{"compound": "a-SiO2 (4.1 OH/nm²)", "system": "B2H6 adsorbed, 1.45 nm² cell", "method": "optB88-vdW//r²SCAN+rVV10", "remark": "not checked against measurements; one patch of a glass that a learned potential made; the slab has a lower form", "molecular adsorption energy (negative if bound) [eV]": -0.52}